Simulation summary

RbLiPaSe$_3$ (No. 63) was studied in r²SCAN+rVV10, where its theoretical E$_{gap}$ equals 0.87 eV.
Within DFT-HSE06, Rb$_2$F$_{13}$ (No. 2) is found to have a maximum absolute site-projected moment within F spheres of 0.49 μ_B.
Within r²SCAN+U, Sr$_3$CoPtO$_6$ (No. 15) is found to have an effective hole mass along a direction tilted 33° from the normal to the b–c plane of 1.1 m_0, an effective hole mass parallel to b of 3.9 m_0 and an effective hole mass along a direction tilted 33° from the c axis of 4.5 m_0.
Within r²SCAN shifted to the HSE06 gap, SrSeO$_3$ (No. 14) is found to have a direct-transition absorption onset at α = 1 × 10⁴ cm⁻¹ of 5.95 eV, a theoretical onset energy in excess of the band gap E$_g$ of 0.05 eV, a direct-transition absorption onset at α = 10 × 10⁴ cm⁻¹ of 6.11 eV, a coefficient of direct absorption for 589 nm light of 0.00 per μm and a η$_{max}$ of an ideal 0.5 μm thick solar cell (direct transitions only) of 0.0 %.
Pd$_5$TlP (No. 123) was studied in DFT-r2SCAN, where its Pd–P nearest-neighbor distance equals 2.42 angstrom and its Pd–Tl nearest-neighbor distance equals 2.80 angstrom.
SrAg$_6$Al$_2$ (No. 123) was studied in DFT-r2SCAN, where its 450 nm reflectance equals 72 %, its 550 nm reflectance equals 76 %, its 633 nm reflectance equals 78 % and its 650 nm reflectance equals 78 %.
C$_2$H$_8$Hg$_3$NSb$_3$Se$_8$ (No. 39) was studied in r²SCAN+rVV10 shifted to the HSE06 gap, where its long-wavelength limit of the optical refractive index n$_∞$ equals 2.62, its ion-clamped dielectric constant equals 6.87, its RI at 589 nm equals 2.95, its zero-frequency electronic birefringence Δn(0) equals 0.080, its birefringence (λ = 589 nm) equals 0.119 and its direct-transition absorption onset at α = 1 × 10⁴ cm⁻¹ equals 2.49 eV.
C10H10N4 (P21212) was studied in r²SCAN + spin-orbit coupling, where its spin splitting of the valence band equals 0.00 meV and its SOC-induced conduction-band spin splitting equals 0.00 meV.
C$_{19}$H$_{24}$N$_4$O$_2$ (No. 1) was studied in r²SCAN+rVV10, where its volume per atom equals 8.6 A^3/atom.
Within DFT-r2SCAN, low-cristobalite AlPO4 (C2221) is found to have a G of 30.8 GPa, an elastic modulus (E) of 50.4 GPa, a Poisson ratio (ν) of -0.18, a density of 2.29 g/cm^3, a bulk modulus of elasticity of 12.1 GPa and an elastic anisotropy index Aᵁ of 1.4. When it is measured, the density is 2.28 g/cm³ (orthorhombic (pseudotetragonal), calculated from X-ray cell). When AlPO4 (berlinite, P3121) is measured, the bulk modulus is 29.3 GPa (298 K, adiabatic, constant electric field). When AlPO4 (α-quartz type, P3121) is measured, the shear modulus is 33.02 GPa (298 K, Hill average from single-crystal constants, ultrasonic pulse) and the Poisson's ratio is 0.09 (298 K, Hill average from single-crystal constants, ultrasonic pulse).
Within DFT-r2SCAN, La2AuGa10 (I4/mmm) is found to have a ΔE$_f$ of -0.51 eV atom⁻¹.
Within DFT-r2SCAN, TiVC$_2$ (No. 194) is found to have a G of 155 GPa, an elastic modulus (E) of 392 GPa, a Poisson ratio (ν) of 0.27, a density of 5.37 g/cm^3, a bulk modulus of elasticity of 281 GPa and an elastic anisotropy index Aᵁ of 0.19.